DFT results

1. GeI3 (#148): PET-OMAD-S+D3(BJ) (machine-learned potential) V/N 37 Å³/atom
2. SrPt2AlGe (#129): PET-OMAD-S (machine-learned potential) V/N 19 Å³/atom
3. TlNiAlF6 (#149): DFT-r2SCAN V/N 15 Å³/atom
4. B5AlN4P2 (#146): DFT-PBEsol V/N 9 Å³/atom
5. NbIr2Co (#63): PET-OMat-S (machine-learned potential) V/N 14 Å³/atom
6. RaMoF6 (#166), under biaxial strain of +2% in the (11-20) plane: DFT-PBEsol V/N 16 Å³/atom
7. YTiAu6 (#1): PET-OMat-S (machine-learned potential) V/N 19 Å³/atom
8. InAl2GaP3Sb (Imm2): DFT-r2SCAN V/N 24 Å³/atom